DFT results

Au3Cd (I4/mmm), on the lattice of Au3In by DFT-r2SCAN => mean distance to the closest neighbouring atom 2.953 Å, mean bond length between the Cd site and its 12 nearest neighbours 2.963 Å
CsRb4CuSb2 (R-3m), +2.25% shear strain between [0001] and [1-100] by DFT-HSE06 => mean distance to the closest neighbouring atom 3.283 Å, minimum first-shell coordination distance d_min of Cu 2.511 Å, distance from Cu to its farthest first-shell neighbor 2.511 Å
Ti3Nb3CN5 (P3m1), constrained to the Ti3Cr3CN5 lattice by DFT-r2SCAN => mean distance to the closest neighbouring atom 2.099 Å, mean bond length between the Nb site and its 6 nearest neighbours 2.143 Å
ordered In0.875Ga0.125Sb (P-4m2), under uniaxial strain of +1.6% in the [110] direction, other dimensions fixed by DFT-r2SCAN => mean distance to the closest neighbouring atom 2.826 Å, minimum first-shell coordination distance d_min of Ga 2.734 Å, distance from Ga to its farthest first-shell neighbor 2.734 Å
Ti3Pd2Ni2P4 (Pm), constrained to the Zr3Pd2Ni2P4 lattice by DFT-r2SCAN => mean distance to the closest neighbouring atom 2.404 Å, d_avg (Ti site to first-shell neighbours) 2.906 Å
Ba4BiI5 (Immm), +1.12% shear strain between [010] and [001] by DFT-r2SCAN => mean distance to the closest neighbouring atom 3.489 Å, minimum first-shell coordination distance d_min of Bi 3.489 Å, distance from Bi to its farthest first-shell neighbor 3.595 Å
LiFe2B2 (I4/mmm), constrained to the MgFe2B2 lattice by DFT-PBEsol => mean distance to the closest neighbouring atom 2.064 Å, mean bond length between the Li site and its 16 nearest neighbours 2.638 Å
TiNi6Si (P4/mmm), on the lattice of VNi6Si by DFT-PBEsol => mean distance to the closest neighbouring atom 2.436 Å, mean bond length between the Ti site and its 12 nearest neighbours 2.489 Å
TiRuRhAl (F-43m), +2.4% biaxial strain in the (110) plane, other dimensions held by DFT-r2SCAN => mean distance to the closest neighbouring atom 2.640 Å, minimum first-shell coordination distance d_min of Ti 2.639 Å, distance from Ti to its farthest first-shell neighbor 2.686 Å
C4H5NO4Se (P-1), under uniaxial strain of +2.4% in the [010] direction, other dimensions fixed by rVV10 => mean distance to the closest neighbouring atom 1.253 Å, minimum first-shell coordination distance d_min of O 1.248 Å, distance from O to its farthest first-shell neighbor 1.635 Å
CdGeTeO6 (P-31m), -1.5% biaxial strain parallel to (0001), zero out-of-plane strain by r2SCAN+D3(BJ) => mean distance to the closest neighbouring atom 1.939 Å, minimum first-shell coordination distance d_min of Ge 1.896 Å, distance from Ge to its farthest first-shell neighbor 1.896 Å
CuMnGaS3 (P1), up-up-down-down spin configuration by DFT-PBEsol => mean distance to the closest neighbouring atom 2.276 Å
Ag2CoGeSe4 (Pmn21), spin spiral, turn angle 90° by DFT-PBEsol => mean distance to the closest neighbouring atom 2.393 Å
MgK2SiTeSe3 (Cm), on the lattice of MgTl2SiTeSe3 by DFT-PBEsol => mean distance to the closest neighbouring atom 2.610 Å, mean bond length between the K site and its 14 nearest neighbours 3.593 Å
NbWS2Se2 (Pm), +1.6% biaxial strain in the (001) plane, other dimensions held by r2SCAN+D3(BJ) => mean distance to the closest neighbouring atom 2.484 Å, minimum first-shell coordination distance d_min of S 2.432 Å, distance from S to its farthest first-shell neighbor 2.451 Å
ZnGeN2 (R-3m) by DFT-r2SCAN (remark: doubtful: two programs disagree under PBEsol) => mean distance to the closest neighbouring atom 1.822 Å, length of lattice vector c 16.36 Å, mean bond length between the Ge site and its 2 nearest neighbours 1.696 Å